Within DFT-r2SCAN, a neutral S self-interstitial (Sᵢ) in Zr₂PdS₄ (I4₁/amd) (28-atom cell, from the pure elements) is found to have an E_f of 0.89 eV.
A neutral vacant P site (Va_P) (site 2 of 2) in Al₃PAsSb (P3m1) (48-atom cell, from the pure elements) was studied in DFT-PBEsol, where its E_f equals 3.59 eV.
Within DFT-r2SCAN, a neutral Nb self-interstitial (Nbᵢ) in K₂NbCl₆ (P-3m1) (27-atom cell, from the pure elements) (remark: doubtful: it includes the strain energy of another functional's geometry) is found to have an E_f of 0.29 eV.
A neutral vacant Al site (Va_Al) (site 3 of 3) in Ag₇Al₃ (P1) (30-atom cell, Al-rich) was studied in PET-MAD-S 1.6 (machine-learned potential), where its E_f equals 0.60 eV.
Within r²SCAN+rVV10, a neutral Ge vacancy in SnGe2SiO8 (P2/m) (48-atom cell, from the pure elements) (remark: doubtful: it includes the strain energy of another functional's geometry) is found to have an E_f of 12.31 eV.
Within DFT-r2SCAN, a neutral vanadium-on-Ti antisite defect (site 3 of 3) in HfTi₃VN₅ (Cm) (30-atom cell, from the pure elements) is found to have an E_f of 1.50 eV.
Within r²SCAN+D3(BJ)-ATM+SOC, neutral interstitial H (Hᵢ) in WAl₃ (C2/m) (32-atom cell, W-rich) (remark: doubtful: it includes the strain energy of another functional's geometry) is found to have an E_f of 0.51 eV.
Within MACE-MPA-0 (machine-learned potential), a neutral vacant O site (Va_O) (site 4 of 8) in MgGeNb₂O₈ (Cm) (36-atom cell, from the pure elements) is found to have an E_f of 5.02 eV.
Within DFT-r2SCAN, neutral interstitial O (Oᵢ) in V₂ReMoS₈ (Pmm2) (24-atom cell, from the pure elements) (remark: doubtful: it includes the strain energy of another functional's geometry) is found to have an E_f of 1.77 eV.
Within r²SCAN+D3(BJ)+SOC, a neutral Mo-on-Si antisite defect (Mo_Si) (next to 4 Mo, 2 Si and 4 Ta) in Ta₂WMo₂Si₃ (C2/c) (32-atom cell, from the pure elements) (remark: doubtful: it includes the strain energy of another functional's geometry) is found to have an E_f of 3.09 eV.
A neutral Sb vacancy (next to 1 Se and 5 Te) in Sb2SeTe2 (P21/m) (40-atom cell, from the pure elements) was studied in PET-OMat-S+D3(BJ) (machine-learned potential), where its E_f equals 1.16 eV.
A neutral La self-interstitial (Laᵢ) in BaLaBi (I4/mmm) (30-atom cell, from the pure elements) was studied in OFR2 (remark: doubtful: it includes the strain energy of another functional's geometry), where its E_f equals 1.67 eV.
Within PBEsol+D3(BJ), neutral interstitial O (Oᵢ) in BaCu (R-3m) (28-atom cell, Ba-rich) (remark: doubtful: it includes the strain energy of another functional's geometry) is found to have an E_f of -4.53 eV.
A neutral As-on-Ga antisite defect (As_Ga) (site 2 of 2) in ordered In₀.₇₅Ga₀.₂₅As₀.₈₇₅Sb₀.₁₂₅ (Cm) (48-atom cell, from the pure elements) was studied in r²SCAN+D3(BJ) (remark: doubtful: it includes the strain energy of another functional's geometry), where its E_f equals 1.79 eV.
A neutral Sc vacancy in ScNb2B6 (P-31m) (54-atom cell, from the pure elements) was studied in r²SCAN+SOC, where its E_f equals 3.62 eV.
Within DFT-PBEsol, a neutral vacant Mo site (Va_Mo) (site 2 of 2) in ordered Ta₀.₅Nb₀.₅MoC (P3m1) (24-atom cell, from the pure elements) is found to have an E_f of 4.34 eV.